First-principles data

crystal	symmetry	case	theory	remark	A$_{iso}$(²⁹Si) [MHz]	anisotropic HF interaction constant b for ²⁹Si (defined by A∥ = a + 2b) [MHz]
4H-carborundum	-	(Si$_{C}$–C$_{Si}$) defect complex, 4H polytype, charge +1, spin 1/2, on the hexagonal site of C and the quasi-cubic site of Si, about Cs symmetry, nucleus: Si with 3 C at 1.85 to 1.87 Å and 1 Si at 2.26 Å, 2.26 Å from the atom with the most spin, mean of 2 alike	HSE06 hybrid DFT	the isotropic part lacks core polarization	-7.00	-17.1
beta-trisilicon tetranitride	-	Bi$_{Si}$ defect, charge 0, spin 1/2, about Cs symmetry, nucleus: Si with 4 N at 1.71 to 1.73 Å, 4.22 Å from the atom with the most spin, mean of 2 alike	DD-PBE0 on HSE06 geometries	this charge is never the stable one; the isotropic part lacks core polarization	-6.18	-0.45
diamond cubic Si	Fd-3m	In on Si's site next to S on Si's site, charge 0, spin 1/2, about C3v symmetry, nucleus: Si with 3 Si at 2.34 to 2.35 Å and 1 S at 2.39 Å, with the most spin, mean of 3 alike	PBEsol on HSE06 geometries	probably depends on the cell's size; the isotropic part lacks core polarization	-24.7	-9.77